Crystal & Space group & Functional & Remark & Average electron effective mass [m_0] \\
\hline
monoclinic C6Cl2N4S2 & P21/c, #14 & HSE06+D3 & doubtful & 3.98 \\
PbHg2BeTe4 & R3m & LAK & - & 0.40 \\
triclinic C4H5BrIN3 & P-1, #2 & rev-vdW-DF2 & doubtful & 5.58 \\
rhombohedral Pb4MgS2Se3 & R-3m, #166 & DFT (PBEsol) & doubtful: the gap is so narrow that the bands may be inverted & 0.22 \\